According to HSE06, a nitrogen interstitial in B1 MgO (charge state -1) has a nearest-neighbor N–O distance of 1.44 Å, a bond-stretching force constant k between N and its nearest O neighbor of 31.7 eV/Å², a distance between N and its 2 nearest Mg neighbours of 1.90 Å, a harmonic nitrogen–magnesium stretch constant for the 2 closest magnesium atoms of 13.1 eV/Å², a N–Mg distance (3rd nearest Mg atom) of 2.01 Å and a k_stretch(N–Mg) for the 3rd nearest Mg of 7.5 eV/Å².